Calculations on InGaSbBi [R3m] (m/n superlattice, m = 2, n = 2) with HSE yield a calculated energy gap of 0.00 eV.
With HSE03, we obtain for a sheet of Sc2SeTe2 (two layers, parallel, Te over Sc) a calculated energy gap of 0.98 eV.
With DFT-LDA, we obtain for molybdenum mononitride (MoN) [P6_3/mmc] a calculated energy gap of 0.00 eV. Experiment gives MoN (hexagonal, ordered, P63mc) a band gap of 0 eV (a metal, no gap).
With HSE, we obtain for AlB2P2As [I-4m2] a calculated energy gap of 1.24 eV.
Calculations on marcasite FeS2 [Pnnm] with HSE yield a calculated energy gap of 2.08 eV.
Calculations on BaAsP [P6/mmm] (1 + 1 superlattice) with RPBE yield a calculated energy gap of 0.00 eV.
Calculations on BaSrTaSnO6 [P4/mmm] (2 + 2 superlattice) with GGA-PBEsol yield a calculated energy gap of 0.00 eV.
Calculations on SnGe3Se4 [Cm] with HSE (remark: doubtful: the gap is so narrow that the bands may be crossed or inverted) yield a calculated energy gap of 0.06 eV.